Relaxed structures from a DFT study of O on Si's site at the 90° Shockley partial in Si (Fd-3m)

They can include metastable forms and reference structures, such as a clean host or a free molecule. Learned potentials proposed many of the starting structures, and made any amorphous part.

The defect in the dipole's cell (OSi575), relaxed in r2SCAN:
576
Lattice="18.8602 -18.9094 0.0129 21.0645 18.9094 -0.0214 0 0 15.3992" pbc="T T T"
Si 19.635 -16.15 0.036
Si 21.824 -15.349 0.03
Si 15.061 -13.001 0.032
Si 21.736 -12.991 0.018
Si 17.285 -12.205 0.027
Si 23.922 -12.161 0.01
Si 10.55 -9.869 0.026
Si 17.26 -9.838 0.018
Si 12.785 -9.054 0.007
Si 19.486 -9.052 0.011
Si 19.523 -6.69 0.007
Si 8.257 -5.886 0.019
Si 15.072 -5.894 0.006
Si 34.746 -3.576 0.043
Si 8.182 -3.512 0.007
Si 15.173 -3.527 0.002
Si 3.669 -2.76 0.033
Si 17.449 -2.752 -0.002
Si 17.757 -0.403 0.006
Si 20.273 2.75 -0.001
Si 7.34 2.79 0.005
Si 13.748 2.897 0.011
Si 22.526 3.54 0.001
Si 36.212 3.543 0.028
Si 15.957 3.612 -0.001
Si 29.384 5.785 0.04
Si 16.014 5.949 0.001
Si 22.624 5.899 0.002
Si 31.613 6.637 0.018
Si 18.225 6.718 -0.002
Si 24.87 6.668 0.009
Si 24.895 9.037 0.008
Si 18.241 9.065 0.004
Si 13.835 9.848 0.012
Si 27.132 9.816 0.023
Si 20.451 9.853 0
Si 13.797 12.188 0.036
Si 20.411 12.21 0.005
Si 27.102 12.195 0.011
Si 15.984 12.986 0.014
Si 22.623 12.994 0.005
Si 22.524 15.353 0.01
Si 18.059 16.148 0.024
Si 3.335 -0.401 0.096
Si 36.543 -0.414 0.078
Si 34.248 0.349 0.109
Si 1.065 0.396 0.056
Si 7.627 0.427 0.08
Si 33.996 2.714 0.051
Si 29.373 3.37 0.09
Si 13.354 0.615 0.259
Si 11.139 0.617 1.254
Si 11.721 -3.424 1.809
Si 27.999 -0.485 1.831
Si 23.372 0.382 1.84
Si 10.581 2.868 1.758
Si 18.421 -12.985 1.949
Si 25.025 -12.957 1.921
Si 20.63 -12.195 1.941
Si 13.901 -9.847 1.941
Si 20.601 -9.837 1.932
Si 27.187 -9.811 1.893
Si 16.14 -9.052 1.945
Si 29.404 -9.078 1.906
Si 22.81 -9.037 1.927
Si 29.389 -6.754 1.899
Si 16.173 -6.677 1.942
Si 22.847 -6.685 1.919
Si 9.435 -6.639 1.938
Si 18.421 -5.9 1.933
Si 25.067 -5.902 1.905
Si 31.533 -5.866 1.933
Si 11.687 -5.824 1.874
Si 18.53 -3.537 1.932
Si 25.18 -3.548 1.901
Si 31.463 -3.485 1.949
Si 27.415 -2.792 1.909
Si 14.06 -2.699 1.906
Si 20.784 -2.747 1.916
Si 21.085 -0.398 1.9
Si 37.677 0.409 1.947
Si 23.644 2.734 1.91
Si 4.073 2.761 1.944
Si 16.973 2.761 1.928
Si 25.941 3.473 1.911
Si 6.226 3.609 1.908
Si 19.201 3.55 1.924
Si 12.714 3.733 1.915
Si 32.741 5.839 1.948
Si 19.299 5.906 1.922
Si 26.001 5.852 1.92
Si 12.734 6.041 1.921
Si 21.525 6.698 1.923
Si 8.343 6.773 1.855
Si 14.946 6.753 1.924
Si 28.274 9.012 1.945
Si 14.943 9.084 1.929
Si 21.554 9.058 1.926
Si 23.78 9.842 1.929
Si 17.143 9.862 1.925
Si 17.099 12.207 1.93
Si 23.751 12.208 1.931
Si 19.295 12.997 1.929
Si 25.976 13.003 1.934
Si 19.19 15.348 1.932
Si 21.38 16.145 1.93
Si 21.055 18.503 1.944
Si 16.316 -16.139 1.968
Si 18.519 -15.342 1.961
Si 13.912 -12.233 1.958
Si 9.433 -9.045 1.953
Si 4.827 -3.538 1.959
Si 7.052 -2.708 1.964
Si 33.646 -2.749 1.968
Si 32.989 -0.465 1.992
Si 14.537 -0.37 2.005
Si 4.469 0.412 2.015
Si 16.757 0.405 1.951
Si 30.51 2.586 2.045
Si 32.78 3.446 1.97
Si 28.265 6.605 1.966
Si 6.785 -0.341 2.114
Si 30.404 0.203 2.414
Si 11.235 -0.341 3.465
Si 26.704 0.333 3.665
Si 9.469 3.685 3.692
Si 23.892 -9.849 3.849
Si 26.091 -9.067 3.827
Si 26.097 -6.739 3.834
Si 12.794 -6.626 3.832
Si 28.312 -6.038 3.836
Si 21.758 -5.896 3.842
Si 28.34 -3.733 3.839
Si 21.873 -3.54 3.832
Si 24.108 -2.752 3.816
Si 10.658 -2.648 3.757
Si 24.426 -0.408 3.759
Si 36.579 -0.401 3.838
Si 34.288 0.384 3.792
Si 13.689 2.785 3.821
Si 20.284 2.751 3.843
Si 22.537 3.537 3.831
Si 15.905 3.56 3.847
Si 15.992 5.914 3.845
Si 22.635 5.902 3.84
Si 9.451 6.011 3.756
Si 18.207 6.696 3.844
Si 24.884 6.675 3.839
Si 11.642 6.782 3.839
Si 18.231 9.047 3.843
Si 11.634 9.105 3.837
Si 24.912 9.053 3.847
Si 13.834 9.878 3.834
Si 13.797 12.222 3.831
Si 15.992 12.995 3.848
Si 18.078 16.157 3.849
Si 19.643 -16.145 3.886
Si 21.83 -15.342 3.88
Si 15.076 -12.993 3.879
Si 21.733 -12.991 3.866
Si 17.297 -12.201 3.874
Si 23.926 -12.193 3.856
Si 10.549 -9.864 3.878
Si 17.27 -9.838 3.865
Si 19.495 -9.051 3.858
Si 12.779 -9.025 3.858
Si 19.532 -6.691 3.851
Si 15.057 -5.865 3.865
Si 8.32 -5.805 3.872
Si 34.767 -3.567 3.87
Si 15.133 -3.488 3.867
Si 8.307 -3.389 3.861
Si 3.647 -2.769 3.875
Si 17.429 -2.737 3.857
Si 3.32 -0.408 3.884
Si 17.739 -0.388 3.909
Si 1.083 0.403 3.867
Si 13.436 0.427 3.897
Si 20.016 0.399 3.851
Si 27.041 2.674 3.854
Si 34.009 2.743 3.88
Si 7.295 2.893 3.859
Si 36.228 3.554 3.871
Si 29.381 5.788 3.913
Si 31.616 6.645 3.877
Si 20.441 9.841 3.85
Si 27.153 9.851 3.858
Si 20.404 12.198 3.851
Si 27.145 12.245 3.853
Si 22.613 12.985 3.853
Si 22.508 15.342 3.853
Si 30.461 -2.841 4.005
Si 29.377 3.371 3.969
Si 7.697 0.602 4.13
Si 29.975 -0.606 4.626
Si 9.904 0.606 5.127
Si 27.733 -0.603 5.52
Si 10.446 2.851 5.625
Si 27.194 -9.829 5.748
Si 11.71 -3.431 5.743
Si 27.311 -2.886 5.74
Si 23.369 0.397 5.706
Si 12.66 3.587 5.746
Si 12.703 5.934 5.748
Si 8.356 6.747 5.707
Si 16.307 -16.145 5.819
Si 18.513 -15.352 5.813
Si 18.416 -12.992 5.803
Si 25.021 -12.946 5.795
Si 13.946 -12.197 5.803
Si 20.625 -12.204 5.794
Si 13.919 -9.822 5.782
Si 20.59 -9.848 5.786
Si 22.798 -9.056 5.773
Si 29.4 -9.065 5.778
Si 9.429 -9.045 5.802
Si 16.154 -9.041 5.787
Si 16.186 -6.674 5.778
Si 22.822 -6.709 5.77
Si 29.4 -6.743 5.781
Si 9.432 -6.644 5.796
Si 31.601 -5.991 5.813
Si 18.432 -5.899 5.774
Si 25.032 -5.938 5.758
Si 11.68 -5.829 5.77
Si 4.813 -3.557 5.791
Si 25.101 -3.601 5.755
Si 18.544 -3.539 5.767
Si 33.709 -2.777 5.808
Si 7.022 -2.711 5.779
Si 14.021 -2.692 5.815
Si 20.798 -2.745 5.757
Si 21.111 -0.398 5.752
Si 33.46 -0.41 5.804
Si 4.306 0.405 5.837
Si 16.602 0.412 5.834
Si 37.697 0.404 5.759
Si 23.625 2.748 5.759
Si 4.075 2.771 5.793
Si 16.961 2.756 5.773
Si 19.197 3.543 5.764
Si 25.903 3.51 5.754
Si 32.867 3.525 5.827
Si 6.233 3.628 5.804
Si 19.297 5.902 5.767
Si 25.985 5.879 5.769
Si 32.789 5.894 5.801
Si 28.241 6.647 5.803
Si 14.91 6.719 5.759
Si 21.527 6.688 5.766
Si 21.554 9.049 5.771
Si 28.262 9.037 5.788
Si 14.922 9.066 5.757
Si 17.135 9.833 5.763
Si 23.781 9.83 5.773
Si 17.101 12.178 5.758
Si 23.746 12.196 5.774
Si 19.292 12.992 5.772
Si 25.969 12.986 5.779
Si 19.196 15.349 5.772
Si 21.389 16.146 5.778
Si 21.097 18.511 5.775
Si 31.588 -3.672 5.858
Si 6.518 -0.375 5.891
Si 14.276 -0.331 5.941
Si 30.653 2.676 5.918
Si 31.288 0.383 6.242
Si 9.808 -0.374 7.316
Si 26.756 0.337 7.502
Si 10.404 -2.682 7.602
Si 24.449 -0.408 7.612
Si 9.463 3.672 7.586
Si 9.441 5.994 7.634
Si 19.639 -16.15 7.74
Si 21.827 -15.349 7.732
Si 15.073 -12.991 7.734
Si 21.736 -12.992 7.72
Si 17.294 -12.199 7.729
Si 23.921 -12.164 7.711
Si 10.549 -9.861 7.731
Si 17.263 -9.833 7.719
Si 23.897 -9.822 7.702
Si 12.785 -9.048 7.709
Si 19.488 -9.049 7.711
Si 26.104 -9.042 7.673
Si 12.816 -6.663 7.681
Si 19.52 -6.688 7.705
Si 26.125 -6.702 7.681
Si 8.255 -5.886 7.72
Si 15.073 -5.891 7.706
Si 21.747 -5.899 7.695
Si 28.337 -5.937 7.698
Si 28.385 -3.592 7.7
Si 34.81 -3.632 7.698
Si 8.179 -3.512 7.708
Si 15.174 -3.525 7.7
Si 21.855 -3.54 7.69
Si 3.671 -2.763 7.731
Si 24.089 -2.751 7.674
Si 17.45 -2.749 7.692
Si 17.762 -0.4 7.695
Si 36.728 -0.408 7.719
Si 20.01 0.4 7.665
Si 34.524 0.376 7.704
Si 27.028 2.694 7.66
Si 7.337 2.788 7.705
Si 20.273 2.752 7.692
Si 13.749 2.898 7.708
Si 22.526 3.539 7.687
Si 15.957 3.617 7.693
Si 36.229 3.555 7.734
Si 29.363 5.832 7.728
Si 22.623 5.899 7.695
Si 16.012 5.956 7.688
Si 31.61 6.649 7.72
Si 11.646 6.736 7.67
Si 18.226 6.717 7.692
Si 24.87 6.668 7.699
Si 24.893 9.037 7.704
Si 11.643 9.057 7.672
Si 18.241 9.064 7.693
Si 13.849 9.82 7.701
Si 20.452 9.85 7.696
Si 27.132 9.812 7.721
Si 13.829 12.148 7.721
Si 20.412 12.206 7.698
Si 27.101 12.193 7.711
Si 16.018 12.943 7.689
Si 22.624 12.991 7.702
Si 22.526 15.351 7.704
Si 18.104 16.136 7.707
Si 30.597 -2.858 7.81
Si 3.338 -0.403 7.8
Si 1.073 0.396 7.763
Si 7.619 0.424 7.782
Si 34.022 2.712 7.753
Si 29.333 3.441 7.755
Si 13.358 0.614 7.958
Si 31.158 -0.632 8.368
Si 11.142 0.615 8.953
Si 33.324 -0.616 9.441
Si 11.721 -3.423 9.509
Si 27.581 -0.432 9.531
Si 23.321 0.392 9.542
Si 10.582 2.866 9.457
Si 25.02 -12.966 9.622
Si 20.626 -12.2 9.643
Si 13.891 -9.862 9.641
Si 20.594 -9.843 9.633
Si 27.182 -9.828 9.593
Si 16.131 -9.062 9.645
Si 29.4 -9.108 9.606
Si 22.802 -9.045 9.627
Si 29.394 -6.791 9.603
Si 16.166 -6.684 9.642
Si 22.829 -6.694 9.619
Si 9.433 -6.639 9.641
Si 18.413 -5.905 9.632
Si 25.044 -5.914 9.604
Si 11.686 -5.824 9.576
Si 25.134 -3.562 9.6
Si 18.519 -3.54 9.629
Si 33.746 -2.907 9.64
Si 27.349 -2.793 9.62
Si 14.063 -2.697 9.606
Si 20.769 -2.748 9.612
Si 21.053 -0.397 9.598
Si 16.769 0.408 9.649
Si 23.625 2.74 9.609
Si 4.07 2.756 9.647
Si 16.975 2.766 9.625
Si 25.917 3.488 9.608
Si 6.223 3.601 9.61
Si 19.205 3.551 9.624
Si 12.716 3.73 9.614
Si 32.718 5.799 9.642
Si 19.298 5.909 9.623
Si 25.99 5.862 9.621
Si 12.737 6.036 9.619
Si 14.951 6.741 9.622
Si 21.527 6.695 9.624
Si 8.339 6.76 9.555
Si 14.953 9.067 9.628
Si 21.551 9.056 9.627
Si 17.152 9.848 9.624
Si 23.78 9.838 9.63
Si 17.115 12.189 9.627
Si 23.746 12.206 9.633
Si 19.305 12.989 9.629
Si 25.973 12.999 9.637
Si 19.208 15.339 9.631
Si 21.392 16.142 9.633
Si 16.318 -16.146 9.674
Si 18.52 -15.347 9.666
Si 18.419 -12.99 9.652
Si 13.894 -12.255 9.656
Si 9.429 -9.046 9.658
Si 31.591 -6.04 9.68
Si 31.58 -3.726 9.716
Si 4.822 -3.541 9.663
Si 7.047 -2.709 9.667
Si 14.545 -0.369 9.703
Si 4.455 0.407 9.727
Si 37.696 0.402 9.674
Si 30.379 2.657 9.738
Si 32.731 3.384 9.659
Si 28.256 6.607 9.678
Si 28.269 9.013 9.652
Si 21.067 18.5 9.663
Si 6.775 -0.343 9.82
Si 29.767 0.361 9.905
Si 11.24 -0.341 11.164
Si 26.508 0.366 11.439
Si 9.469 3.679 11.392
Si 23.882 -9.86 11.548
Si 26.081 -9.083 11.524
Si 26.078 -6.758 11.527
Si 12.791 -6.635 11.532
Si 28.291 -6.065 11.52
Si 21.74 -5.907 11.543
Si 28.312 -3.764 11.518
Si 21.841 -3.551 11.532
Si 24.063 -2.761 11.517
Si 10.659 -2.647 11.457
Si 24.296 -0.409 11.5
Si 36.529 -0.42 11.539
Si 34.212 0.327 11.47
Si 13.692 2.786 11.521
Si 20.283 2.751 11.549
Si 22.538 3.536 11.543
Si 15.909 3.56 11.549
Si 22.634 5.901 11.547
Si 9.449 6.003 11.457
Si 18.209 6.697 11.55
Si 24.883 6.672 11.55
Si 11.642 6.768 11.54
Si 11.637 9.086 11.539
Si 19.637 -16.152 11.592
Si 21.825 -15.349 11.583
Si 15.055 -13.019 11.577
Si 21.727 -12.998 11.568
Si 17.28 -12.219 11.574
Si 23.92 -12.202 11.556
Si 10.544 -9.882 11.578
Si 17.257 -9.853 11.565
Si 19.483 -9.063 11.558
Si 12.772 -9.038 11.558
Si 19.517 -6.702 11.551
Si 15.054 -5.87 11.565
Si 8.319 -5.806 11.573
Si 34.819 -3.623 11.584
Si 15.132 -3.491 11.568
Si 8.306 -3.39 11.562
Si 30.451 -2.92 11.614
Si 3.642 -2.771 11.583
Si 17.428 -2.738 11.56
Si 3.303 -0.411 11.604
Si 17.742 -0.388 11.616
Si 1.057 0.395 11.602
Si 13.442 0.427 11.596
Si 20.02 0.398 11.569
Si 26.986 2.686 11.566
Si 33.969 2.693 11.566
Si 7.295 2.889 11.56
Si 36.195 3.525 11.565
Si 29.36 5.774 11.638
Si 15.994 5.913 11.551
Si 31.6 6.617 11.575
Si 18.23 9.051 11.555
Si 24.91 9.05 11.552
Si 13.853 9.814 11.56
Si 20.441 9.841 11.555
Si 27.152 9.847 11.567
Si 13.836 12.135 11.58
Si 20.401 12.198 11.561
Si 27.144 12.243 11.558
Si 16.015 12.95 11.561
Si 22.61 12.984 11.559
Si 22.502 15.342 11.564
Si 18.101 16.147 11.553
Si 29.328 3.356 11.723
Si 7.7 0.598 11.831
Si 29.868 -0.671 12.004
Si 9.908 0.605 12.825
Si 27.712 -0.631 13.157
Si 10.447 2.85 13.326
Si 27.19 -9.834 13.445
Si 25.072 -3.613 13.441
Si 11.711 -3.433 13.442
Si 27.274 -2.906 13.408
Si 12.661 3.585 13.448
Si 8.354 6.743 13.406
Si 16.282 -16.16 13.517
Si 18.494 -15.364 13.511
Si 18.404 -13.004 13.502
Si 25.02 -12.949 13.494
Si 13.914 -12.238 13.5
Si 20.615 -12.213 13.494
Si 13.902 -9.852 13.481
Si 20.582 -9.857 13.485
Si 9.429 -9.052 13.501
Si 16.14 -9.059 13.487
Si 22.79 -9.065 13.472
Si 29.396 -9.076 13.473
Si 29.388 -6.757 13.465
Si 16.177 -6.687 13.479
Si 22.811 -6.718 13.468
Si 9.432 -6.649 13.494
Si 31.586 -6.005 13.504
Si 18.424 -5.907 13.477
Si 25.019 -5.948 13.45
Si 11.68 -5.832 13.469
Si 31.569 -3.685 13.504
Si 4.812 -3.557 13.494
Si 18.538 -3.545 13.473
Si 33.704 -2.817 13.485
Si 7.022 -2.711 13.48
Si 14.021 -2.693 13.516
Si 20.792 -2.75 13.469
Si 33.363 -0.478 13.506
Si 21.102 -0.402 13.489
Si 4.311 0.404 13.54
Si 16.603 0.411 13.539
Si 23.358 0.393 13.477
Si 37.583 0.38 13.506
Si 23.622 2.745 13.479
Si 4.076 2.769 13.494
Si 16.961 2.755 13.478
Si 32.803 3.431 13.521
Si 19.198 3.542 13.471
Si 25.901 3.504 13.49
Si 6.234 3.626 13.504
Si 32.751 5.827 13.495
Si 12.704 5.931 13.453
Si 19.297 5.903 13.473
Si 25.984 5.874 13.486
Si 28.243 6.635 13.529
Si 14.914 6.706 13.476
Si 21.527 6.688 13.472
Si 14.928 9.048 13.49
Si 21.553 9.049 13.476
Si 28.263 9.028 13.499
Si 17.133 9.837 13.483
Si 23.78 9.829 13.478
Si 17.096 12.185 13.495
Si 23.745 12.196 13.478
Si 19.287 12.997 13.485
Si 25.968 12.987 13.481
Si 19.184 15.355 13.496
Si 21.377 16.147 13.493
Si 21.027 18.505 13.504
Si 6.522 -0.376 13.593
Si 14.277 -0.331 13.643
Si 30.599 2.478 13.654
Si 31.094 0.04 13.788
O 30.586 -0.983 15.04
Si 9.812 -0.374 15.013
Si 28.38 -3.586 15.349
Si 10.406 -2.682 15.3
Si 30.524 -2.652 15.315
Si 24.548 -0.422 15.34
Si 26.928 0.286 15.25
Si 9.465 3.676 15.285
Si 9.441 5.999 15.334
Si 23.899 -9.819 15.4
Si 26.106 -9.035 15.369
Si 12.815 -6.667 15.379
Si 26.127 -6.694 15.372
Si 21.753 -5.9 15.397
Si 28.34 -5.931 15.377
Si 21.869 -3.54 15.396
Si 24.11 -2.753 15.381
Si 20.002 0.399 15.386
Si 27.064 2.658 15.377
Si 11.645 6.743 15.372
Si 11.638 9.066 15.375
